DFT results

Mg<sub>2</sub>Rh<sub>3</sub>W (P4/mmm), Sn<sub>Mg</sub>, 1 in every 8 substituted
functional: optB88-vdW
mean density of states in a window of roughly ±0.4 eV centred on E<sub>F</sub>: 0.568 states/eV per atom

Rh<sub>3</sub>W (P6<sub>3</sub>/mmc), Ti<sub>W</sub>, 1 in every 6 substituted
functional: LDA
mean density of states in a window of roughly ±0.4 eV centred on E<sub>F</sub>: 0.681 states/eV per atom

GaGePt (F-43m), V<sub>Ga</sub><sup>0</sup>, supercell of 24 atoms
functional: HSE06
remark: doubtful
mean density of states in a window of roughly ±0.4 eV centred on E<sub>F</sub>: 0.351 states/eV per atom

Ag<sub>5</sub>La (F-43m)
functional: HISS
mean density of states in a window of roughly ±0.4 eV centred on E<sub>F</sub>: 0.421 states/eV per atom